- uncovered (110) face of molybdenum, Ga atom (in CH3Ga; bonded to C, and to 4 Mo of the surface) of reacted GaMe3 (split into CH3Ga (on Mo) and 2 × CH3 (on Mo)), coverage 0.89 per nm²: r²SCAN ΔSCF on r²SCAN+rVV10 geometries (remark: not checked against measurements; other products may be lower) core-level Ga 2p3/2 binding-energy shift (relative to Ga bonded to 3 C in gaseous GaMe3, after adding the adsorbate-free surface's work function) -2.73 eV, initial-state part of the Ga 2p3/2 shift (relative to Ga bonded to 3 C in gaseous GaMe3, after adding the adsorbate-free surface's work function) 0.84 eV, final-state (screening) part of the Ga 2p3/2 shift (relative to Ga bonded to 3 C in gaseous GaMe3, after adding the adsorbate-free surface's work function) -3.57 eV
- β-SiC: r²SCAN + Boltzmann transport (3- and 4-phonon scattering) (remark: only informally compared with measurements) lattice thermal conductivity at 300 K (isotopically pure) 587 W/(m K)
- alpha-quartz SiO2 (space group P3221), Al on Si's site next to Al on Si's site, charge -1, spin 1/2, about C1 symmetry, nucleus: O with 2 Al at 1.81 to 1.82 Å, with the most spin: HSE06 principal ¹⁷O hyperfine value (smallest in size) 85.0 MHz, principal ¹⁷O hyperfine value (middle in size) 85.6 MHz, principal ¹⁷O hyperfine value (largest in size) -307 MHz, core-polarization part of the isotropic ¹⁷O hyperfine coupling 109 MHz
- Si (space group Fd-3m), recoiling Si atom, bonded to 4 Si, 144-atom cell at 0 K, kicked along [0.33 0.32 1], 30° from pointing at a bonded neighbour, on a line that passes 1.2 Å from the Si atom 2.0 Å ahead, one trajectory after a recoil of 24.8 eV: r²SCAN molecular dynamics distance of the struck atom from its site (at 3.47 fs) 0.45 Å, distance of the struck atom from its site (at 5.28 fs) 0.67 Å, distance of the struck atom from its site (at 7.2 fs) 0.89 Å, distance of the struck atom from its site (at 11.67 fs) 1.32 Å, distance of the struck atom from its site (at 16.75 fs) 1.72 Å, distance of the struck atom from its site (at 24.58 fs) 2.35 Å
- isolated neutral Mo–Sn atom pair, lowest electronic state found, spin-unrestricted: scalar-relativistic r²SCAN expectation value of S² (0.8 Å apart) 0.00, expectation value of S² (0.9 Å apart) 0.00, expectation value of S² (1 Å apart) 0.00, expectation value of S² (1.1 Å apart) 0.00, expectation value of S² (1.2 Å apart) 0.00, expectation value of S² (1.3 Å apart) 0.00
- RhF4 on the Al/Rh-terminated (110) surface of RhAl: r²SCAN+rVV10//rev-vdW-DF2 (remark: the same calculation in rev-vdW-DF2 missed its lab check on binding energies) harmonic free energy of adsorption at 10 Pa (200 °C) -5.39 eV, harmonic free energy of adsorption at 10 Pa (300 °C) -5.10 eV, harmonic free energy of adsorption at 10 Pa (400 °C) -4.81 eV
- Al(N(CH3)2)Cl* → AlCl* + N(CH3)2* on the Al-terminated RuAl(100) surface: RPBE//rev-vdW-DF2 (remark: this method puts whole depositions too far uphill) reaction energy (each species adsorbed separately) 0.68 eV
- HfBr4/β-Mo2N(001) adsorption system, bare surface, coverage 0.69 per nm², intact: rev-vdW-DF2 (remark: the same calculation in r2SCAN+rVV10 missed its lab check; the surface is metastable, as it has a lower form) adsorption energy (negative if bound) -3.85 eV
- a-Al2O3 (7.2 OH/nm²), MoO2Cl2 adsorbed on a full inhibitor layer of (dimethylamino)trimethylsilane (bound by SiMe3(NMe2) + H* → SiC3H9* + C2H7N; 2.7 per nm²), 1.11 nm² cell: transition-state theory on HSE06-D3(BJ)//r²SCAN+rVV10 (remark: not checked against measurements; one patch of a glass that a learned potential made; the slab has a lower form; with estimated vibrations) Arrhenius activation energy of molecular desorption (400 °C) 0.70 eV, log10 of the rate constant of molecular desorption in s⁻¹ (250 °C) 9.6, log10 of the rate constant of molecular desorption in s⁻¹ (400 °C) 11.2, log10 of the rate constant of molecular desorption in s⁻¹ (550 °C) 12.1
- monoclinic HfO2 (space group P21/c), Ni_Hf center, net spin 2 μB at charge +2 and 1 μB at charge +1: HSE06 (remark: the same atoms are lower as another defect; the carrier changes its orbital on the way; a real capture probably passes through an excited state; the host also self-traps holes; from an extrapolated curve; such barriers missed their lab check, and real ones can be far lower) Marcus capture barrier (hole capture at charge +1) 0.11 eV
- self-trapped-hole peroxide state (q = +2) in amorphous InGaZnO4 quenched at 270 K/ps, mean over sites at the top of the valence band, Fermi level at the conduction band minimum, against the perfect film: HSE06 (remark: a learned potential made the glass; not checked against measurements, and a related check on crystals missed) formation energy (charge +2) 3.54 eV
- amorphous In-Ga-Zn oxide (In:Ga:Zn = 4:1:1), Ga atom (bonded to 4 O; 3.26 Å from the defect) at interstitial H (charge +1; as a hydroxyl; nearest metals In at 2.4 Å, In at 2.6 Å, In at 2.7 Å, Zn at 2.7 Å and In at 3.1 Å): LAK on r²SCAN geometries (remark: such values missed their lab check; a learned potential made the glass) quadrupole coupling C_Q of ⁷¹Ga 29.0 MHz